Calculated properties

r2SCAN molecular dynamics run on bare Mo(110), one impact of a neutral 25 eV Kr atom, incident along the normal, aimed at a point 0.1 Å from the highest Mo atom, on a line that passes 0.10 Å from Mo at the top and 1.47 Å from Mo 2.1 Å below the top, slab at 0 K (remark: one trajectory, not a mean) finished: kinetic energy of all atoms neither sputtered nor reflected at the end of the run (702 fs) = 4.23 eV, potential energy change at the end of the simulation (702 fs) = 6.64 eV, total energy absorbed by the damping that represents the bulk at the final time of 702 fs = 12.94 eV
BEEF-vdW on rev-vdW-DF2 geometries run on hydroxylated α-Al₂O₃(0001) (15.3 bridging OH/nm²), ordered monolayer of the aminosilane C10H12F5NSi (O-H* + R-SiMe2(NMe2) → O-SiMe2R* + HNMe2, R = pentafluorophenyl), coverage 3.41 molecules nm⁻², 2 per surface cell (remark: this kind of calculation missed its lab check; such changes were mostly too negative; includes a rearrangement of the surface) finished: Φ_coated − Φ_uncoated (step in E_vac at zero band bending) = 2.88 eV
r2SCAN+rVV10//rev-vdW-DF2 run on SiHCl₃ adsorbed on (100)-oriented CoSi with Co/Si termination after predeposition of 13.7 Si atoms/nm², A = 1.17 nm² (remark: the same calculation in rev-vdW-DF2 missed its lab check on clean surfaces; the slab's lower magnetic state isn't used) finished: adsorption energy E_ads (negative = bound) = -0.44 eV
HSE06 run on monoclinic hafnium oxide, zirconium replacing hafnium paired with lanthanum replacing hafnium, charge +2, spin 3/2, about C1 symmetry, nucleus: O with 2 Hf at 2.05 to 2.11 Å, 1 O at 2.10 Å and 1 La at 2.34 Å, 6.03 Å from the atom with the most spin finished: ¹⁷O isotropic hyperfine coupling constant = -19.2 MHz, electron–nuclear dipolar coupling constant T for ¹⁷O (A∥ = A_iso + 2T) = -26.9 MHz, ¹⁷O quadrupole coupling constant = -8.16 MHz, ηQ = 0.31, atomic spin population (Voronoi partitioning) = 0.487 electrons, local s-channel spin population (PAW-sphere projection) = 0.010 electrons
HSE06 on r2SCAN geometries run on IGZO, O recoil, layered Ga/Zn-ordered structure (b < a < c), PKA bonded to 2 Ga and 2 Zn, 182-atom supercell, 0 K, recoil about 3° off a bond axis, directed away from that neighbour, 62° from aiming at any bonded neighbour, 102° from the c axis, passing 1.0 Å from the O atom 4.2 Å ahead, one trajectory after a 15.7 eV recoil (remark: not checked against measurements) finished: stored energy of the relaxed damage = 6.14 eV
LDA run on bilayer of GaSe-type In2SSe (S-In-In-Se from the bottom) on InSe sliding from AbbA BaaB to AbbA CbbC stacking, stacking listed bottom to top, anions in uppercase, layers strained to a common in-plane lattice constant (remark: not checked against measurements; the LDA lacks long-range dispersion) finished: interlayer binding energy (in AbbA CbbC stacking) = 10.19 meV/Å²
r2SCAN+rVV10 run on Nb(110) + 13.0 Br/nm² (adsorbed on the bare surface), cell area 0.92 nm² (remark: a rebuilt layer, which a real surface needn't reach) finished: Bader charge state (average net charge) of newly added Br attached to 3 Nb = -0.58 e, mean bonded Br-Nb interatomic distance, added Br attached to 3 Nb = 2.688 Å
HSE06 on r2SCAN geometries run on In-Ga-Zn oxide (amorphous, 1:4:1 metal atomic ratio), Ga atom (bonded to 5 O; 2.38 Å from the defect) (the lower in coupling of 2 such) at interstitial H (charge +1; as a hydroxyl; nearest metals Ga at 2.4 Å, Ga at 2.4 Å, Zn at 2.4 Å, Ga at 2.8 Å and Zn at 3.1 Å) (remark: such values missed their lab check; a learned potential made the glass) finished: C_Q (e²qQ/h) of ⁷¹Ga = -8.8 MHz
ωB97M-V/SMD//B3LYP-D4 run on cleavage of the Si–O bond by H₃PO₄ in water for the Si(OH)₂F-OSi(OH)₃ cluster model of SiO₂, 1 additional explicit water molecule(s), etchant 1 mol/L, associative pathway (remark: this method missed its lab check) finished: activation free energy at 25 °C (largest rise from the reactants or any earlier minimum) = 51.0 kJ mol⁻¹, lg(k/s⁻¹) per bond from Eyring theory at 25 °C and c(etchant) = 1 mol/L = 3.9, log_10 of the per-bond second-order Eyring rate constant (M⁻¹ s⁻¹) at 25 °C in the dilute limit = 3.9
r²SCAN run on amorphous In-Ga-Zn oxide (In:Ga:Zn = 1:3:6), Zn atom (bonded to 4 O; 3.42 Å from the defect) at an O vacancy with one H 4.0 Å away (charge -1; as H on metal; the missing O was bonded to 2 Ga and 2 Zn; the metals nearest to the vacant site are Ga at 1.3 Å, Zn at 1.8 Å, Zn at 2.0 Å, Zn at 3.1 Å and Ga at 3.6 Å) (remark: such values missed their lab check; a learned potential made the glass; metals trap two of the electrons, and in HSE06 such forms are almost never as stable as charge +1; includes a lasting rearrangement of the glass) finished: ⁶⁷Zn quadrupolar coupling constant C_Q = 25.8 MHz, asymmetry parameter η of the electric field gradient tensor = 0.33
transition-state theory on r2SCAN+rVV10 run on hydroxylated monoclinic ZrO2(001), with 7.5 bridging OH per nm², reaction O-H* + WF6 → O-WF5* + HF (first ligand exchange), 1.07 nm² cell (remark: this method missed its lab check on barriers) finished: log10(kf/s⁻¹) at 100 °C starting from the adsorbed pre-reaction complex = 1.3, log10(kf/s⁻¹) at 200 °C starting from the adsorbed pre-reaction complex = 3.6, log10(kf/s⁻¹) at 300 °C starting from the adsorbed pre-reaction complex = 5.1, log10(kf/s⁻¹) at 400 °C starting from the adsorbed pre-reaction complex = 6.2
r²SCAN run on a-InGaO (In:Ga = 1:5), Ga atom (bonded to 4 O; to 5 O without the defect; 2.26 Å from the defect) at an O vacancy (charge 0; the missing O was bonded to 1 In and 2 Ga; nearest metals Ga at 1.5 Å, In at 1.8 Å, Ga at 2.3 Å, Ga at 3.2 Å and Ga at 3.4 Å) (remark: such values missed their lab check; a learned potential made the glass) finished: C_Q (e²qQ/h) of ⁷¹Ga = 22.9 MHz, asymmetry parameter η of the electric field gradient tensor = 0.23
r2SCAN+rVV10 run on otherwise Cl-passivated Ge(001)-2×1 surface, reaction F* + H* → HF(g) (recombinative desorption) at the two atoms of one dimer (Ge-F and Sn-H), surface supercell of 2.56 nm² (remark: this method missed its lab check on barriers) finished: ΔE‡ = 1.60 eV, backward barrier from the adsorbed products = 1.03 eV
transition-state theory on PBEsol with r2SCAN+rVV10's prefactor run on Nb_1 on Cu(111) (remark: the same calculation in r2SCAN+rVV10 missed its lab check on barriers; only a scale, as the barrier is under 3 kT) finished: jump rate per path along the easiest diffusion direction at 25 °C = 1e+12 s⁻¹, jump rate per path along the easiest diffusion direction at 100 °C = 1.1e+12 s⁻¹, jump rate per path along the easiest diffusion direction at 250 °C = 1.2e+12 s⁻¹, jump rate per path along the easiest diffusion direction at 400 °C = 1.2e+12 s⁻¹
HSE06 run on B_Si + H near the 4H-SiC/SiO₂ interface (polar faces), 3.7 Å from the SiO₂/4H-SiC(0001) Si-face interface (interface 1), on the 4H-SiC side (remark: one site in one model; not checked against measurements) finished: energy of the passivation reaction with atoms taken from or returned to H₂ molecules, for a Fermi level in the middle of the 4H-SiC band gap (negative when exothermic) = -0.52 eV
r2SCAN + Landauer transport run on Mg solute at the hcp Ru (213̄1) twin boundary, solute in place of Ru, solute density per area 1.07 nm⁻² (remark: this method missed its lab check on pure metals' clean boundaries; may not be converged) finished: increase in resistance-area product over the clean boundary = 0.063 fΩ m², areal resistance = 0.830 fΩ m², mean probability of electron backscattering at the interface = 55.8 %, Landauer conductance per unit area = 0.6715 ×10¹⁵ S/m²